First-principles data

beta-NaLiSO4 [P31c] was studied in r²SCAN (remark: signs depend on the cell's orientation), where its piezoelectric coefficient e11 equals -0.09 C/m2, its piezoelectric coefficient e15 equals 0.00 C/m2, its piezoelectric coefficient e31 equals -0.03 C/m2 and its piezoelectric coefficient e33 equals -0.11 C/m2.
Within r²SCAN, NbGe₂ [P6₂22] (at T = 300 K) is found to have a median phonon MFP for thermal transport of 38 nm, a median vg of heat-carrying phonons of 3.1 km/s and a median lifetime of the phonons responsible for heat conduction of 13 ps.